Simulation summary

Within HISS, cadmium on the indium site in rhombohedral SrAu2In [R-3m] (1/8 substitution) is found to have a density of states within about 0.4 eV of the Fermi energy of 0.367 states/eV per atom.
The neutral carbon self-interstitial in monoclinic ZrNb4CrC6 [P2/m] (cell size N_atoms = 24) was studied in DFT (LDA) (remark: not the ground state), where its density of states within about 0.4 eV of the Fermi energy equals 0.440 states/eV per atom, its spin polarization around the Fermi energy equals 3.19 %, its M_tot per cell equals 1.419 Bohr magnetons and its highest spin moment of any atom equals 0.730 Bohr magnetons.
Within DFT-PBEsol, N substituting for O (next to 4 La) in La2Mo2O7 [I41/amd] (1 in 28) is found to have a density of states within about 0.4 eV of the Fermi energy of 0.345 states/eV per atom, a spin polarization around the Fermi energy of 76.38 %, a M_tot per cell of 14.98 Bohr magnetons and a highest spin moment of any atom of 1.187 Bohr magnetons.
triclinic Pd4Au2Ag [P1] was studied in hybrid DFT (HSE06), where its density of states within about 0.4 eV of the Fermi energy equals 0.643 states/eV per atom.